Crystal	System	Theory	Remark	ΔE<sub>rxn</sub> per additional molecule for a coverage change from 2.33 to 3.11 nm⁻² (exothermic if negative) [eV]
hydroxylated rutile SnO2(110), with 4.7 terminal OH and 4.7 bridging OH per nm²	ordered monolayer of the aminosilane C16H37NSi (O-H* + R-SiMe2(NMe2) → O-SiMe2R* + HNMe2, R = dodecyl)	r2SCAN+rVV10 on rev-vdW-DF2 geometries	not checked against measurements; sensitive to the slab's thickness; a small difference, which magnifies errors	-0.2